DFT results

Crystal & Space group & Case & Functional & Remark & Result \\
\hline
the transition state of the gas-phase insertion TiCpCl3 + SiF2 → Ti(SiClF2)CpCl2 & - & singlet path & ωB97X-D3(BJ) & - & imaginary frequency ν‡ (absolute value) 118 cm-1; sum of Hirshfeld charges on the atoms of the first reactant 0.14 e \\
ordered In₀.₂₅Al₀.₇₅P & P-43m, No. 215 & Mo substituting for In (Mo_{In}), ordered alloy, at the chemical-potential limit that minimizes the defect formation energy, μ_Mo = -0.66 eV and μ_In = 0 eV referenced to the elements & r2SCAN with HSE06 band edges & not checked against measurements & energy of formation for net charge +3 with the electron chemical potential at the VBM 2.05 eV; energy of formation for net charge +2 with the electron chemical potential at the VBM 1.62 eV; energy of formation for net charge +1 with the electron chemical potential at the VBM 1.51 eV; energy of formation for net charge 0 with the electron chemical potential at the VBM 3.02 eV; energy of formation for net charge -1 with the electron chemical potential at the VBM 5.11 eV; energy of formation for net charge -2 with the electron chemical potential at the VBM 8.06 eV \\